Simulation summary

compound	theory	remark	mass density [g/cm^3]
amorphous Hf75Si13Ge12 oxide	r2SCAN+rVV10	a learned potential made the glass	7.77